Computed values

Within rev-vdW-DF2, (3-aminopropyl)triethoxysilane adsorbed on bare Cu(111) (coverage 0.67 per nm², intact) is found to have a shortest bond from adsorbate N to surface Cu of 2.12 Å.
The reaction [C5H7O2]* + MoO2Cl2 → Cl* + [C5H7O2]MoO2Cl* at a full inhibitor layer of acetylacetone (enol) (bound by Hacac + OH* → C5H7O2* + H2O; 3.6 per nm²) on amorphous Al₂O₃ with 7.2 OH/nm² (A = 1.11 nm² per cell) was studied in optB88-vdW//r²SCAN+rVV10 (remark: not checked against measurements; a product has no bond to the surface, and might desorb; one patch of a glass that a learned potential made; the slab has a lower form), where its ΔE, separated reactants → adsorbed products equals -1.24 eV.
Within r²SCAN, an In atom (bonded to 4 O and 1 H; to 4 O without the defect; 1.98 Å from the defect) at interstitial H (charge -1; as H on metal; nearest metals Zn at 1.9 Å, In at 2.0 Å, In at 2.2 Å, Zn at 3.2 Å and Ga at 3.3 Å) in amorphous indium gallium zinc oxide with an atomic ratio of In:Ga:Zn = 5:1:6 (remark: such values missed their lab check, which had only other elements; a learned potential made the glass; usually not the lowest form at this charge) is found to have a QCC C_Q for In-115 of 149 MHz and an electric-field-gradient (EFG) asymmetry η of 0.45.
Within GGA-PBEsol, interstitial hydrogen (Hᵢ) diffusion in fluorite CaF₂ (path: the lowest for long-range travel, charge -1) (remark: a rival form or path lies close; not checked against measurements) is found to have a lowest eigenvalue of the saddle-point elastic dipole tensor relative to the orientation-averaged ground state (positive for lattice expansion) of 0.7 eV, a middle eigenvalue of ΔP = P_saddle − ⟨P_ground state⟩, with ⟨ ⟩ the average over orientations (positive for lattice expansion) of 2.9 eV and a highest principal value of the activation elastic dipole tensor (saddle point minus orientation-averaged ground state, positive for expansion) of 3.6 eV.